Within r²SCAN+rVV10, Nd-doped orthorhombic Pbcn HfO₂ with 6.25% of cation sites doped and charge-compensating O vacancies on 1.56% of O sites (in-plane cell vectors of the polar phase's (001) plane scaled by -2% biaxial strain, own orientation of lowest energy, one special quasi-random Hf₃₀Nd₂O₆₃ cell) is found to have a mean Bader charge on Nd atoms of 2.21 e, a mean Bader charge on Hf atoms of 2.73 e and a mean Bader charge on O atoms of -1.37 e.